Computed values

ZrCo2P2 (I4/mmm) | LDA (VWN) | magnetic moment: 0.15 μB per atom